r²SCAN+SOC gives S substituting for As (site 1 of 5) in In7As5Sb2 [Cm] (1 in 15) (remark: doubtful: it includes the strain energy of another functional's geometry) a substitution energy E_sub of -0.06 eV.

HISS predicts that a neutral Sr-on-In antisite (14-fold site) in SrIn5 [P6/mmm] (36-atom cell) (remark: doubtful) has a DOS within ~0.4 eV of E_F of 0.469 states/eV per atom.

r2SCAN meta-GGA gives a substitutional Cu impurity at the Cr site in CrFr2Se2 [Ibam, No. 72] (substituted fraction x = 1/6) a substitution energy E_sub of 0.31 eV.

r²SCAN+D3(BJ) gives AlGaSe3 [C2/m, No. 12] a mean spacing of neighbouring layers of 10.37 Å.

r²SCAN+rVV10+SOC gives a substitutional B impurity at the C site (site 3 of 3) in Zr2Hf3C3N2 [Cm, No. 8] (substituted fraction x = 1/9) (remark: doubtful: it includes the strain energy of another functional's geometry) a substitution energy E_sub of 1.19 eV.

DFT-LDA predicts that the AgNa2AsS4(100) surface [I-4, No. 82] (film thickness 10.5 Å) has an ionization energy of 5.79 eV.

WC predicts that In3NiRh2 [P-3m1, No. 164] (remark: doubtful: it includes the strain energy of another functional's geometry) has a formation energy of -0.25 eV/atom.

vdW-DF predicts that a neutral Ir-site vacancy (next to 4 Al and 7 Cu) in Al3Cu3Ir2 [P3m1, No. 156] (32 atoms per supercell, pure elements as reference) (remark: doubtful: it includes the strain energy of another functional's geometry) has an E_f of 0.78 eV.

r²SCAN+D3(BJ) gives neutral antisite Pt on the vanadium sublattice in a sheet of V2PtTe6 (27 atoms per supercell) (remark: doubtful) a cell spin magnetic moment of 6.982 μ_B.

HSE06 hybrid DFT predicts that the FeNaGe2O6 pyroxene(001) surface (film thickness 10.5 Å) (remark: not the ground state) has a largest single-site spin moment (m_max) of 4.097 μ_B.

HSE06 hybrid DFT predicts that a neutral In vacancy (site 1 of 2) in NaIn2BiI6 [R3] (30-atom cell) has a computed widest band gap in the vicinity of the Fermi level of 1.215 eV, a computed electronic gap between occupied and empty levels of 0.897 eV, a cell spin magnetic moment of 1 μ_B and a largest single-site spin moment (m_max) of 0.348 μ_B.

r2SCAN meta-GGA predicts that Ag2CuAsS4 [C2, No. 5] has a calculated density of 4.784 g/cm³, an average distance from each atom to its closest neighbor of 2.310 Å, an average distance between Cu and its 4 nearest neighbours of 2.277 Å and an average distance between Ag and its 4 nearest neighbours of 2.553 Å.

r²SCAN+rVV10 gives a sheet of Ti2ZrMoTe8 [P2/m] (1 layer) (remark: not the ground state) a DOS within ~0.2 eV of E_F of 0.317 states/eV per atom and a largest single-site spin moment (m_max) of 1.909 μ_B.

HSE06 hybrid DFT predicts that the TlLi2AsS4(100) surface [I-42m, No. 121] (film thickness 13.2 Å) has an ionization energy of 6.49 eV.

r²SCAN+D3(BJ) predicts that the cryolite-type ScNa3F6(001) surface (film thickness 4.1 Å) has a surface formation energy of 0.64 J/m2.

r2SCAN meta-GGA predicts that the PdGdKO3(100) surface [C2/m, No. 12] (film thickness 12.5 Å) has a net spin moment of 1.17 μB/atom.

DFT (PBEsol) gives a substitutional Si impurity at the Bi site in NaCl-type BiLu (x_Si = 12.5%) a DOS within ~0.4 eV of E_F of 0.245 states/eV per atom.

r2SCAN meta-GGA gives a neutral Ru-site vacancy (next to 6 Ru, 7 Si and 1 Ti) in Ru6TiSi5 [C2/m, No. 12] (36 atoms per supercell) a DOS within ~0.4 eV of E_F of 0.195 states/eV per atom.

rev-vdW-DF2 gives CoTeI [P21/m] a computed minimum direct band gap of 0.397 eV.

optB86b-vdW gives the (11-20) surface of InAl4P4As [R3m] (7.9 Å film) a computed minimum direct band gap of 1.579 eV.

DFT (PBEsol) gives Ti4CSb2 [I4/mmm] a c33 of 283.2 GPa, a c44 of 22.55 GPa, a polycrystalline Poisson's ratio ν (Hill average) of 0.347, a polycrystalline longitudinal sound velocity of 5.337 km/s, a transverse wave speed c_T in a polycrystalline solid of 2.581 km/s and a θ_D^el of 337.1 K.

MACE-MPA-0 (machine-learned potential) predicts that BaThSb2 [R-3m] has a softest optical mode frequency at q = 0 (negative if unstable) of 69.14 cm⁻¹.

r2SCAN meta-GGA predicts that a neutral Cu-site vacancy in ZnCuHf4 [P4/mcc, No. 124] (24 atoms per supercell, pure elements as reference) has an E_f of 1.43 eV.

PET-OMat-S (machine-learned potential) gives Co2Fe3Mn [Cmmm, No. 65] a softest optical mode frequency at q = 0 (negative if unstable) of 138.9 cm⁻¹.

r2SCAN meta-GGA gives a substitutional Te impurity at the Mg site in lithium niobate-type TiMgO3 (substituted fraction x = 1/8) a cell spin magnetic moment of 2 μ_B and a largest single-site spin moment (m_max) of 0.356 μ_B.

BEEF-vdW predicts that the CuIrLaCa(010) surface [Amm2, No. 38] (film thickness 10.1 Å) has a work function Φ of 3.45 eV.

DFT (PBEsol) predicts that the Co5Ir(010) surface [Cm, No. 8] (film thickness 7.6 Å) has a DOS within ~0.2 eV of E_F of 1.112 states/eV per atom, a spin polarization near the Fermi level of -47.66 % and a largest single-site spin moment (m_max) of 1.968 μ_B.

r2SCAN meta-GGA gives a substitutional Zn impurity at the Si site in YSi2 [P6/mmm, No. 191] (substituted fraction x = 1/16) a substitution energy E_sub of -0.88 eV.

PET-OMat-S (machine-learned potential) gives the Fe2GeSi(110) surface [P4/mmm, No. 123] (film thickness 5.9 Å) a surface formation energy of 1.19 J/m2.

PET-MAD-S 1.6 (machine-learned potential) predicts that Cu2AgMg [I4/mmm, No. 139] (remark: without LO-TO splitting) has a top zone-centre optical mode of 279 cm⁻¹.

sX-LDA gives the B2PSb(11-20) surface [R3m, No. 160] (film thickness 3.5 Å) a conduction band minimum below the vacuum level of 4.21 eV.

DFT-LDA predicts that a substitutional Ta impurity at the Zr site in a sheet of TiZrSe2Te2 (substituted fraction x = 1/12) (remark: doubtful) has a work function Φ of 5.03 eV.